Calculated properties

With r2SCAN meta-GGA, we obtain for GaCu3Ca2Ge4 (P-4m2) an unscreened Drude plasma frequency ħω_p of 4.85 eV, a smallest eigenvalue of the unscreened plasma frequency tensor of 2.05 eV, a lowest plasmon energy of 14.74 eV, a solar absorptance αs (opaque) of 44 %, a daylight transmission at 10 nm thickness of 26 % and a hyperbolic bandwidth of 0.13 eV.
Calculations on Pt2RhSe6 (C2/m) with r2SCAN+rVV10 yield an unscreened Drude plasma frequency ħω_p of 3.10 eV, a smallest eigenvalue of the unscreened plasma frequency tensor of 2.49 eV, a lowest plasmon energy of 21.64 eV, a solar absorptance αs (opaque) of 48 %, a daylight transmission at 10 nm thickness of 21 % and a hyperbolic bandwidth of 0.00 eV.